Computed values

Within r2SCAN+rVV10, GaHfF7 (space group Pca21) is found to have a density of 5.89 g/cm³, an energy relative to the most stable decomposition products of 12 meV per atom and a cohesive energy of 5.35 eV/atom.
Within r2SCAN, Ag3Ge2 (space group Imma, no. 74) is found to have a volume of 19.7 Å³/atom.
Within r2SCAN, Y5RuRh4H30 (space group C2/m, no. 12) is found to have an E_form of -0.41 eV/atom.
phi-Mn3Al10 was studied in r2SCAN, where its largest atom-resolved magnetic moment equals 2.34 μ_B, its spontaneous magnetization equals 0.00 T, its Fermi-level spin polarization magnitude equals 0.00 % and its energetic preference for ferromagnetism over the lowest-lying alternative ordering equals -33 meV per magnetic atom.